Task: estimate the DFT (r2SCAN) result for Pr<sub>3</sub>UO<sub>6</sub>Cl<sub>3</sub> (P6<sub>3</sub>/m, no. 176).
Answer: rms displacement along one axis at 298 K (Pr) 0.079 Å, rms displacement along one axis at 298 K (U) 0.067 Å, rms displacement along one axis at 298 K (O) 0.087 Å and rms displacement along one axis at 298 K (Cl) 0.105 Å

Q: What does r²SCAN+U give for SrCaVF<sub>6</sub> (P-31c, no. 163)?
A: The rms displacement along one axis at 298 K (Sr) is 0.102 Å, the rms displacement along one axis at 298 K (Ca) is 0.110 Å, the rms displacement along one axis at 298 K (V) is 0.097 Å and the rms displacement along one axis at 298 K (F) is 0.136 Å.